Computed values

1. HgZn3S3Se (R3m), (11-20) surface, 3.9 Å film: r2SCAN electron affinity (EA) 3.6 eV